DFT results

crystal  symmetry  system  theory  result
TaIrSi(2 1 0) surface  No. 62  -  r2SCAN meta-GGA  surface energy 2.47 J/m^2
BaAuP  P63/mmc  (10-11) surface  r²SCAN+rVV10  surface energy 0.84 J/m^2
Ag₂ZnSb  No. 10  -  r²SCAN+rVV10  atomic volume 19.5 Å^3/atom
MgAuInSe2  P-3m1  -  r²SCAN+rVV10  density 7.05 g/cc; formation energy ΔEcp relative to the most competing phases 76 meV per atom; atomisation energy per atom 3.52 eV per atom; density of states at the Fermi level 0.08 per eV per atom
Hg2Se  P-3m1  -  r²SCAN+rVV10  formation energy from the elements -0.09 eV per atom
MnCoBe₄  No. 186  -  r2SCAN meta-GGA  atomic volume 8.8 Å^3/atom
CaIn₂O₂  No. 14  -  r2SCAN meta-GGA  formation energy from the elements -1.86 eV per atom
SrFe₅P₃  No. 63  -  r2SCAN meta-GGA  formation energy from the elements -0.49 eV per atom
ZnAl₂SnO₆  No. 8  -  r²SCAN+rVV10  magnetization M 0.00 μ_B/atom
YRhW₃O₁₂  No. 148  -  r2SCAN meta-GGA  formation energy from the elements -2.33 eV per atom
Sn₂VO₆  No. 62  -  r²SCAN+U+rVV10  calculated minimum direct energy gap 1.45 eV
KLaReTcO₆  No. 11  -  HSE06 hybrid DFT  magnetization M 0.00 μ_B/atom
SrCoRh  No. 129  double counting: fixed, bands: pbesol, kelvin: 600  PBEsol+DMFT at 600 K with a fixed double counting, paramagnetic  band gap of the paramagnetic state from DMFT 0.0 eV; mass enhancement m*/m from DFT+DMFT 2.79; linear specific-heat coefficient γ (DMFT, per f.u.) 53.3 mJ/(mol K²); largest long-lived local moment along one axis in paramagnetic DMFT 1.34 μB; maximum DMFT instantaneous local moment √⟨m_z²⟩ 1.78 μB
Nb₂Cr₄C₃  No. 51  -  r2SCAN meta-GGA  site magnetic moment (max.) 2.83 μB; magnetic polarization J 0.00 T; magnitude of the spin polarization at the Fermi level 0.00 %
SrCuMoN₃  No. 14  ISPIN = 1  r2SCAN meta-GGA  density 5.31 g/cc; atomisation energy per atom 4.89 eV per atom
Ni₃VO₄(AsO₄)  No. 12  -  r²SCAN+U  formation energy from the elements -1.66 eV per atom
CuMgMnPtSe₄  No. 164  -  r²SCAN+rVV10  formation energy ΔEcp relative to the most competing phases 42 meV per atom; density of states at the Fermi level 0.14 per eV per atom
Hf₅Nb₃  No. 12  -  r2SCAN meta-GGA  density 11.73 g/cc; formation energy ΔEcp relative to the most competing phases 44 meV per atom; atomisation energy per atom 6.34 eV per atom; density of states at the Fermi level 0.90 per eV per atom
CuMoTe₂S₆  No. 1  -  r²SCAN+rVV10  density 4.22 g/cc; formation energy ΔEcp relative to the most competing phases 54 meV per atom; atomisation energy per atom 3.67 eV per atom; density of states at the Fermi level 0.15 per eV per atom
Cr₂GeO₅  No. 14  -  r²SCAN+U  magnetization M 0.00 μ_B/atom
zinc-blende germanium carbide  -  -  r²SCAN+rVV10  density 5.93 g/cc; formation energy ΔEcp relative to the most competing phases 336 meV per atom; atomisation energy per atom 5.55 eV per atom
Ga₂TeSe₂  No. 109  -  r²SCAN+rVV10  modulus of rigidity 20 GPa; tensile modulus 48 GPa
YRhO₃  No. 62  -  r²SCAN+rVV10  modulus of rigidity 79 GPa; tensile modulus 211 GPa
Ba₂Fe₃O₇  No. 160  -  HSE06 hybrid DFT  calculated band-gap energy 4.21 eV